PBE gives Ca₂FeVO₆ (space group P4/mmm) (remark: doubtful: it includes the strain energy of another functional's geometry) an E_f of -2.36 eV atom⁻¹.

r2SCAN predicts that Pt3Ni3P2 (space group P-4m2) (remark: doubtful: it includes the strain energy of another functional's geometry) has an E_f of -0.05 eV atom⁻¹.

LAK gives HfZrN (space group Pm) (remark: doubtful: it includes the strain energy of another functional's geometry) an E_f of -1.30 eV atom⁻¹.

rev-vdW-DF2 gives SnWS₂Se₂ (space group P3m1) (remark: doubtful: it includes the strain energy of another functional's geometry) an E_f of -0.35 eV atom⁻¹.

PBEsol predicts that Zn₆SSe₅ (space group P3m1) has an E_f of -0.68 eV atom⁻¹.

r2SCAN predicts that CoPdNi (space group P3m1) (remark: doubtful: it includes the strain energy of another functional's geometry) has an E_f of 0.08 eV atom⁻¹.

PET-OMat-S (machine-learned potential) gives Zn₆SSe₃Te₂ (space group P3m1) an E_f of -0.61 eV atom⁻¹.

rev-vdW-DF2 gives GeSn3C4 (space group Pmm2) an E_f of 0.73 eV atom⁻¹.

RPBE gives GeSi9 (space group R3m) (remark: doubtful: it includes the strain energy of another functional's geometry) an E_f of 0.02 eV atom⁻¹.

PET-MAD-S 1.6 (machine-learned potential) predicts that Ba2N (space group R-3m) has an E_f of -0.62 eV atom⁻¹.

MACE-MPA-0 (machine-learned potential) predicts that Li₂SrTaNbS₇ (space group Cmmm) (remark: doubtful: it relaxed to a cell whose proportions differ from the given one's by over 8%) has an E_f of -1.11 eV atom⁻¹.

PBEsol gives LuRu₃Si₂ (space group P6/mmm) an E_f of -0.63 eV atom⁻¹.

MACE-MPA-0 (machine-learned potential) predicts that erbium dialuminide (space group Fd3̄m) has an E_f of -0.51 eV atom⁻¹.

PBE predicts that BaCo₂SbAsO₈ (space group R3) has an E_f of -1.39 eV atom⁻¹.

PBE+D3(BJ) predicts that CsRbSnBr₆ (space group F4̄3m) has an E_f of -1.49 eV atom⁻¹.

PET-OMAD-S (machine-learned potential) predicts that Hf₄NbN₅ (space group R3̄m) has an E_f of -1.79 eV atom⁻¹.